PBE0-D3(BJ) gives gaseous BMe2(hfac) (hfac: hexafluoroacetylacetonato) a permanent dipole moment of 1.67 D, a highest occupied molecular orbital eigenvalue, ε_HOMO of -7.85 eV, a theoretical ΔE_HOMO-LUMO of 4.42 eV, a zero-point vibrational energy of 385.5 kJ/mol, a standard molar entropy at 298 K of 522 J/(mol K) and a harmonic vibrational frequency of the most intense IR band of 1276 cm^-1.
ωB97M-V without VV10//ωB97X-D3(BJ) gives gaseous WMe6 (name: hexamethyltungsten) a permanent dipole moment of 1.17 D.
ωB97X-D3(BJ) predicts that gaseous MoO(OH)Cl3 has a total dipole moment of 2.53 D.
ωB97M-V without VV10//ωB97X-D3(BJ) predicts that gaseous Si(allyl)H3 (name: (allyl)silane) has a permanent dipole moment of 0.57 D.
ωB97M-V without VV10//ωB97X-D3(BJ) gives gaseous TiF4(NH3) (name: amminetetrafluorotitanium) a permanent dipole moment of 5.25 D.
PBE0-D3(BJ) gives gaseous YBr2 a permanent dipole moment of 2.92 D, a highest occupied molecular orbital eigenvalue, ε_HOMO of -5.08 eV, a theoretical ΔE_HOMO-LUMO of 2.53 eV, a zero-point vibrational energy of 3.3 kJ/mol, a standard molar entropy at 298 K of 330 J/(mol K) and a harmonic vibrational frequency of the most intense IR band of 284 cm^-1.
PBE0-D3(BJ) predicts that gaseous Si(OH)(OtBu)3 has a permanent dipole moment of 0.44 D, a highest occupied molecular orbital eigenvalue, ε_HOMO of -7.74 eV, a theoretical ΔE_HOMO-LUMO of 7.48 eV, a zero-point vibrational energy of 1038.4 kJ/mol, a standard molar entropy at 298 K of 638 J/(mol K) and a harmonic vibrational frequency of the most intense IR band of 1099 cm^-1.
ωB97M-V without VV10//ωB97X-D3(BJ) gives gaseous AsH(iPr) (name: hydrido(isopropyl)arsenic) a permanent dipole moment of 1.14 D.
ωB97X-D3(BJ) gives gaseous Al(CH3CH(CH3)O)(CH3)2 a total dipole moment of 0.99 D.
ωB97X-D3(BJ) predicts that gaseous Rh(C2H4)Cp has a total dipole moment of 0.88 D.
scalar-relativistic r2SCAN predicts that the Si–S pair (neutral atoms, isolated) (lowest electronic state located, positive if the negative end points away from S) has a μ at 0.125 Å separation of 1.10 D, a μ at 0.15 Å separation of 1.15 D, a μ at 0.2 Å separation of 1.27 D, a μ at 0.25 Å separation of 1.28 D, a μ at 0.3 Å separation of 0.92 D and a μ at 0.35 Å separation of 0.02 D.
PBE0-D3(BJ) predicts that gaseous SnMe(OH)3 has a permanent dipole moment of 0.40 D, a highest occupied molecular orbital eigenvalue, ε_HOMO of -8.44 eV, a theoretical ΔE_HOMO-LUMO of 7.31 eV, a zero-point vibrational energy of 198.7 kJ/mol, a standard molar entropy at 298 K of 393 J/(mol K) and a harmonic vibrational frequency of the most intense IR band of 625 cm^-1.
ωB97M-V without VV10//ωB97X-D3(BJ) gives gaseous SiCl(OH) (name: chloro(hydroxo)silicon) a permanent dipole moment of 0.77 D.
ωB97X-D3(BJ) gives gaseous MoO(SiH2Cl)Cl3 (remark: a species has a lower, rearranged form) a total dipole moment of 1.14 D.
ωB97M-V without VV10//ωB97X-D3(BJ) gives gaseous hfac (name: the neutral radical of the hexafluoroacetylacetonato ligand) a permanent dipole moment of 1.73 D.
ωB97M-V without VV10//ωB97X-D3(BJ) predicts that gaseous SiH2(AsH3) (name: (arsine)dihydridosilicon) has a permanent dipole moment of 3.44 D.
ωB97M-V without VV10//ωB97X-D3(BJ) gives gaseous PHMe2 (name: dimethylphosphine) a permanent dipole moment of 1.23 D.
ωB97M-V without VV10//ωB97X-D3(BJ) predicts that gaseous CuF(NH2) (name: amidofluorocopper) has a permanent dipole moment of 5.02 D.
PBE0-D3(BJ) gives gaseous [YCl3]2 a permanent dipole moment of 0.03 D, a highest occupied molecular orbital eigenvalue, ε_HOMO of -9.25 eV, a theoretical ΔE_HOMO-LUMO of 6.44 eV, a zero-point vibrational energy of 18.7 kJ/mol, a standard molar entropy at 298 K of 511 J/(mol K) and a harmonic vibrational frequency of the most intense IR band of 388 cm^-1.
ωB97X-D3(BJ) gives gaseous Ir(C2H4)2(CH3) a total dipole moment of 0.64 D.
ωB97X-D3(BJ) gives gaseous Nb(HCOO)F4 a total dipole moment of 2.01 D.
ωB97M-V without VV10//ωB97X-D3(BJ) predicts that gaseous LuO (name: lutetium monoxide) has a permanent dipole moment of 5.60 D.
ωB97X-D3(BJ) predicts that gaseous RhOCl(CO)2 has a total dipole moment of 1.44 D.
ωB97X-D3(BJ) predicts that gaseous SiBr3I has a total dipole moment of 0.38 D.
ωB97M-V without VV10//ωB97X-D3(BJ) predicts that gaseous WCl5(NHMe2) (name: pentachloro(dimethylamine)tungsten) has a permanent dipole moment of 5.55 D.
ωB97M-V without VV10//ωB97X-D3(BJ) predicts that gaseous GeCl2(OEt) (name: dichloro(ethoxo)germanium) has a permanent dipole moment of 2.63 D.
scalar-relativistic r2SCAN gives an isolated pair of neutral Cl and Ni atoms (lowest electronic state found, positive if the Ni end is positive) a μ at 1.8 Å separation of 3.33 D.
ωB97M-V without VV10//ωB97X-D3(BJ) gives gaseous ZrCp(NMe2)3 (name: (cyclopentadienyl)tris(dimethylamido)zirconium) a permanent dipole moment of 0.26 D.
ωB97M-V without VV10//ωB97X-D3(BJ) predicts that gaseous Hacac (name: acetylacetone (enol)) has a permanent dipole moment of 3.15 D and an isotropic static electronic polarizability of 11.0 Å³.
ωB97M-V without VV10//ωB97X-D3(BJ) gives gaseous SeMe(SMe) (name: (methanethiolato)(methyl)selenium) a permanent dipole moment of 1.87 D.
ωB97M-V without VV10//ωB97X-D3(BJ) gives gaseous Sb(OEt)3 (name: triethoxoantimony) a permanent dipole moment of 1.34 D.
PBE0-D3(BJ) predicts that gaseous ZnEt2(SMe2) has a permanent dipole moment of 2.73 D, a highest occupied molecular orbital eigenvalue, ε_HOMO of -6.15 eV, a theoretical ΔE_HOMO-LUMO of 5.79 eV, a zero-point vibrational energy of 540.0 kJ/mol, a standard molar entropy at 298 K of 500 J/(mol K) and a harmonic vibrational frequency of the most intense IR band of 3015 cm^-1.